Simulation summary

[r²SCAN] SnInI2Br (space group Cm, no. 8): formation energy = -0.7 eV/atom
[vdW-DF-C09] Na2CaGeCl6 (space group R3): formation energy = -2.1 eV/atom
[optB88-vdW] PbSnSeTe (space group Pmc21, no. 26) (remark: doubtful: it includes the strain energy of another functional's geometry): formation energy = -0.4 eV/atom
[rMS-RPBEl] Fe2Co4NiPtB4 (space group Amm2) (remark: doubtful: it includes the strain energy of another functional's geometry): formation energy = -0.2 eV/atom
[r²SCAN] Bi4AuAg3Sr4 (space group Cm, no. 8): formation energy = -0.8 eV/atom
[RPA@PBEsol] titanium nitride (TiN) (space group P-6m2, no. 187) (remark: doubtful: it includes the strain energy of another functional's geometry): formation energy = -1.4 eV/atom [measured: TiN (cubic, Fm-3m): formation enthalpy = -338 kJ/mol (298 K)]
[r²SCAN] SnHfCu (space group P63mc, no. 186): formation energy = -0.3 eV/atom
[LDA] NaClF2 (space group P63/mmc): formation energy = -1.8 eV/atom
[OFR2] LiBaN (space group I4mm, no. 107): formation energy = 0.0 eV/atom
[r²SCAN] Sn2CGe (space group R3m): formation energy = 0.6 eV/atom
[AM05] A15 W3Si (space group Pm-3n): formation energy = -0.2 eV/atom
[PET-MAD-S 1.6 (machine-learned potential)] MgSrSi4 (space group P6/mmm, no. 191): formation energy = 0.0 eV/atom
[r²SCAN] GaMo6Si (space group Pm-3, no. 200): formation energy = -0.3 eV/atom
[PBEsol] Mo2VTiN2 (space group Imm2, no. 44): formation energy = -0.8 eV/atom
[HSE06] GeZr2S3Se3 (space group P3m1) (remark: doubtful: it includes the strain energy of another functional's geometry): formation energy = -1.1 eV/atom
[PBEsol] Cu2NaPSe3S (space group Cm, no. 8): formation energy = -0.4 eV/atom
[r2SCAN+SOC] Ga2C (space group P63/mmc): formation energy = 0.4 eV/atom
[PET-MAD-S 1.6+D3(BJ) (machine-learned potential)] Sc2Te3 (space group P-3m1): formation energy = -1.4 eV/atom
[PBEsol] Ta2W3Nb2 (space group R-3m): formation energy = -0.1 eV/atom
[PBEsol] Al6Cu3Sc2Hf (space group C2/m, no. 12): formation energy = -0.4 eV/atom
[optPBE-vdW] ordered Mg0.5Cd0.5Se0.5S0.5 (space group Pc, no. 7): formation energy = -1.0 eV/atom
[r²SCAN] CuMg2Pt3 (space group P-3m1, no. 164): formation energy = -0.4 eV/atom
[r²SCAN] ordered Hf1.5Ti0.5AlC (space group P3m1, no. 156): formation energy = -0.8 eV/atom
[r²SCAN] GaAsSe4 (space group P-42c, no. 112) (remark: doubtful: it includes the strain energy of another functional's geometry): formation energy = -0.3 eV/atom
[r²SCAN] Li6NO5I (space group F-43m, no. 216): formation energy = -1.5 eV/atom
[HSE06] Ga2CuZr (space group P4/nmm, no. 129): formation energy = -0.4 eV/atom
[LDA] LuY2LaO6 (space group P3m1, no. 156): formation energy = -3.8 eV/atom
[HSE06] GaZnAu2Mg (space group P3m1, no. 156): formation energy = -0.4 eV/atom
[HSE06] ordered K0.5Na0.5RbSe (space group P4mm, no. 99): formation energy = -1.0 eV/atom
[r²SCAN] Be4MgS2Se3 (space group R3m, no. 160): formation energy = -1.1 eV/atom
[PBEsol] Al5InP3Sb3 (space group P3m1, no. 156): formation energy = -0.2 eV/atom
[r²SCAN] ordered Hg0.25Zn0.75Se0.25Te0.75 (space group Amm2, no. 38): formation energy = -0.5 eV/atom